Computed values

## BaCu2O2 [I41/amd], Cu migration by the interstitial mechanism, charge: 1, path: the easiest
r²SCAN on a learned potential's paths results
Em: 0.11 eV

## wurtzite AlN, Ge hopping between interstitial positions, +4 charge state
HSE06 results
remark: In r2SCAN a form with the displaced host atom further from the guest, or the host further rearranged, lies up to 0.5 eV below the lowest compact form; this method missed its lab check
energy barrier for diffusion within the (0 0 1) plane: 2.50 eV

## rock-salt MgO, Na hopping between interstitial positions, +1 charge state
CCSD(T) embedded in RPA+ results
remark: this method missed its lab check
Em (3D): 0.32 eV

## FeB-type TiSi [Pnma], Si migration by the interstitial mechanism, path: the easiest
r²SCAN on a learned potential's paths results
Em: 0.71 eV

## rhombohedral FOY [R-3m], Zn hopping between interstitial positions, neutral
HSE06 results
migration energy barrier Em parallel to the (0 0 1) plane: 0.90 eV

## diamond-cubic Ge, Pt hopping between interstitial positions, neutral
RPA+ on HSE06's orbitals results
remark: The program warned of gap_may_close
Em (3D): 0.46 eV

## zinc-blende CdTe, O hopping between interstitial positions, neutral
RPA+ on HSE06's orbitals results
remark: this method missed its lab check
Em (3D): 1.01 eV

## ZnS, B migration by the interstitial mechanism, zinc-blende, charge -1
r2SCAN results
remark: this method missed its lab check
Em (3D): 0.70 eV

## garnet Al5O12Y3 [Ia-3d], Hf hopping between interstitial positions, +4 charge state
HSE06 results
remark: r2SCAN's barrier changed by -0.31 eV from the smaller supercell to the larger, so it may not be converged in the cell's size; In r2SCAN a form with the displaced host atom further from the guest, or the host further rearranged, lies up to 0.2 eV below the lowest compact form
Em (3D): 2.00 eV

## SiC, Zn migration by the interstitial mechanism, 3C, charge +2
CCSD(T) embedded in RPA+ results
remark: The region's orbitals weren't clearly set apart from the rest in both structures, so the two regions may not be alike; this method missed its lab check
Em (3D): 1.97 eV

## corundum Al2O3 [R-3c], Ca hopping between interstitial positions, +2 charge state
r2SCAN results
Em (3D): 3.19 eV

## rhombohedral AlLaO3 [R-3c], Br hopping between interstitial positions, +1 charge state
HSE06 results
Em (3D): 1.89 eV